Calculated properties

Compound & Space group & System & Theory & Remark & Result & experiment \\
\hline
InAl3P3As & Pmm2 & +1.5% biaxial strain in the (001) plane & HSE & - & calculated band gap 2.2 eV & - \\
Cu$_2$Sr & P6/mmm & - & GGA-PBEsol & - & energy of formation 0.0 eV/atom & - \\
Ti4AuAsN2 & P-6m2 & - & GGA-PBEsol & - & volume 13 Å³/atom & - \\
CuMo$_2$Ti$_3$ & P4/mmm & - & PET-OMat-S (machine-learned potential) & - & energy of formation -0.1 eV/atom & - \\
NiRh$_2$YB & P4/mmm & -1% uniaxial deformation along [100] & GGA-PBEsol & - & lowest optical phonon at the zone centre (negative if imaginary) 94.05 cm⁻¹ & - \\
Sc2PbHfO6 & R3 & - & vdW-DF3-opt1 & - & elastic Debye temperature 417.3 K & - \\
IO$_2$F & Cc & (010) biaxial strain, ε$_∥$ = +3%, ε$_⊥$ = 0 & DD-r²SCANH & - & calculated band gap 4.6 eV & - \\
AgRb$_2$F$_5$ & P4/mmm & - & HSE & doubtful & calculated smallest direct gap 1.628 eV & - \\
Ge5Si3 & P-43m & - & SOGGA & - & volume 21 Å³/atom & - \\
ZnNaSb & F$\bar{4}$3m & - & BEEF-vdW & - & energy of formation -0.2 eV/atom & - \\
ZrCoF$_6$ & R$\bar{3}$ & - & DFT-LDA & - & density of states within about 0.2 eV of the Fermi level 0.923 states/eV per atom; spin polarisation near the Fermi level -100 %; largest spin moment on one atom 2.757 μB & - \\
Ga$_2$CdZr & P4/mmm & - & r²SCAN & doubtful & mean Fermi velocity 8.031 10⁵ m/s & - \\
YCsSSe & R3m & - & HSE & - & energy of formation -2.0 eV/atom & - \\
Ga$_3$In$_2$PAs$_4$ & R3m & - & DFT-LDA & - & volume 24 Å³/atom & - \\
Co2AlGe2 & P-3m1 & - & r²SCAN & - & density of states within about 0.2 eV of the Fermi level 0.375 states/eV per atom & - \\
MnO & Cmc2$_1$ & -2% isotropic strain within the (001) plane & GGA-PBEsol & doubtful: it relaxed to a cell whose proportions differ from the given one's by over 8% & highest zone-centre vibration of the computed cell 518.4 cm⁻¹; largest spin moment on one atom 3.661 μB; energy relative to the unstrained cell 2.746 meV/atom; mean in-plane stress, positive in tension -1.798 GPa & unstrained MnO (Fm-3m): ordered moment = 4.79 μB (for Mn) \\
BiRbSeTe & R3m & - & PET-MAD-S 1.6 (machine-learned potential) & without LO-TO splitting & top optical phonon 141 cm-1 & - \\
Al$_2$Ga$_2$ScN$_5$ & R3m & - & HSE & - & energy of formation -1.1 eV/atom & - \\
Al$_5$RuTaTi & P4/mmm & - & DFT-LDA & - & density of states within about 0.2 eV of the Fermi level 0.664 states/eV per atom & - \\
Pt$_2$Te & P6$_3$/mmc & - & MACE-MPA-0 (machine-learned potential) & without LO-TO splitting & top optical phonon 166 cm-1 & - \\
Al4P3As & R3m & -1.5% biaxial strain in the (0001) plane & r²SCAN+D3(BJ) & - & calculated smallest direct gap 2.545 eV & - \\
Ag$_2$YMgSi$_2$ & P$\bar{3}$m1 & - & DFT-LDA & - & volume 18 Å³/atom & - \\
AlCuNiTi & F$\bar{4}$3m & +0.5% isotropic strain within the (001) plane & HSE12s & - & calculated band gap 0.0 eV & - \\
La2O2BrI & P4mm & - & r²SCAN+D3(BJ) & - & highest zone-centre vibration of the computed cell 527.6 cm⁻¹ & - \\